Simulation summary

| crystal | space group | system | functional | remark | result |
|---|---|---|---|---|---|
| TiN | Fm3̄m | Nb substituting for Ti at the cation-centred (111) coherent twin boundary | r2SCAN | not checked against measurements | segregation energy (on the site nearest the fault plane, negative if bound) -0.580 eV; change in the fault energy per 1% of sites (estimated for a dilute random solution) -7.9 mJ/m² |
| GaN | F-43m | Bi on N's site at the intrinsic stacking fault on (111), charge 0 | PBEsol on r2SCAN geometries | not checked against measurements | segregation energy (on the site nearest the fault plane, negative if bound) 0.089 eV; segregation energy (on the lowest site near the fault, negative if bound) -0.036 eV |
| one ruthenium atom incorporated on the scandium sublattice in the outermost plane of the scandium-terminated (010) face of ScSi | - | axes c < a < b | RPBE on rescaled rev-vdW-DF2 geometries | the same calculation in rev-vdW-DF2 missed its lab check on pure metals; reference state: run without spin, though it may be magnetic | segregation energy (from the like site 4.8 Å deep, negative if this site is favored) -0.50 eV |
| Al_Ti in C49-TiSi₂(021) (Si termination, site depth 1.0 Å) | - | axes a < c < b, Al relaxes off the site | BEEF-vdW on rescaled rev-vdW-DF2 geometries | the same calculation in rev-vdW-DF2 missed its lab check on pure metals; the real surface would probably be partly covered by its own adatoms; reference state: metastable, as a structure with a displaced host atom lies lower | segregation energy (from the like site 4.5 Å deep, negative if this site is favored) -1.26 eV |
| Co_Ta defect 2.2 Å below the Ta(110) surface | - | - | r2SCAN+rVV10 on rescaled rev-vdW-DF2 geometries | the same calculation in rev-vdW-DF2 missed its lab check on pure metals; its moment differs between functionals, so its structure may too; reference state: a lower magnetic state may have been missed | segregation energy (from the like site 4.6 Å deep, negative if this site is favored) 0.08 eV |
| SiC | P63mc | N on C's site at the single Shockley stacking fault (4,2) on (0001), 6H polytype, Zhdanov numbers counted towards the Si face, charge +1 | HSE06 on r2SCAN geometries | not checked against measurements | segregation energy (on the site nearest the fault plane, negative if bound, from the side of the polar fault on which the guest's energy is lower) 0.116 eV; segregation energy (on the lowest site near the fault, negative if bound, from the side of the polar fault on which the guest's energy is lower) 0.017 eV |
| Mg_Si defect 0.6 Å beneath the Co/Si-terminated (100) surface of CoSi | - | - | RPBE on rescaled rev-vdW-DF2 geometries | the same calculation in rev-vdW-DF2 missed its lab check on pure metals | segregation energy (from the like site 4.4 Å deep, negative if this site is favored) -0.39 eV |
| Si | Fd-3m | interstitial O at the intrinsic stacking fault on (111), charge 0 | PBEsol on rescaled r2SCAN geometries (VASP) | not checked against measurements | segregation energy (on the lowest site in the fault, negative if bound) -0.006 eV |
| Si-terminated TaSi₂(101̄2) with one Ta atom 3.3 Å below the surface replaced by As | - | - | rev-vdW-DF2 | this method missed its lab check on pure metals; metastable, as a structure with a displaced host atom lies lower; reference state: metastable, as a structure with a displaced host atom lies lower | segregation energy (from the like site 4.2 Å deep, negative if this site is favored) -0.30 eV |
| substitutional In on the Rh site 0.5 Å below the Si-terminated (011) surface of MnP-type RhSi | - | lattice parameters b < a < c, In moves off the lattice site on relaxation | r2SCAN+rVV10 on rescaled rev-vdW-DF2 geometries | the same calculation in rev-vdW-DF2 missed its lab check on pure metals; reference state: a whole plane shifted sideways, so it may depend on the slab's size | segregation energy (from the like site 3.3 Å deep, negative if this site is favored) -1.24 eV |
| Pt | Fm3̄m | C in an interstitial site at the intrinsic (111) stacking fault | RPBE on r2SCAN geometries | not checked against measurements | segregation energy (on the lowest site in the fault, negative if bound) -0.173 eV |
| WSi2 | I4/mmm | Si on W's site at the stacking fault on (110), with a shift of 1/4[1-11] | PBEsol on r2SCAN geometries | not checked against measurements; the reference site may not be converged | segregation energy (on the site nearest the fault plane, negative if bound) -0.615 eV |